Calculated properties

1. Ru(cymene)(chd)(a) → Ru(cyclo[C(CH(CH₂)(CH₃))CHCHC(CH₃)CHCH])(chd)(a) + H(a) on the Ru(101̄5) facet precovered by NH at 5.9 per nm², 1.69 nm² cell, chd: 1,3-cyclohexadiene, cymene: p-cymene: r2SCAN+rVV10//rev-vdW-DF2 (remark: the same calculation in rev-vdW-DF2 missed its lab check on clean surfaces' barriers; the layer rearranges into a higher form than its reference, and a lower one may exist; the search may have missed a lower arrangement of the layer; a lower path, on which other bonds change too, may exist) energy of the transition state relative to the gas-phase reactant -1.95 eV, energy of the transition state less that on the clean surface, both relative to the gas 3.79 eV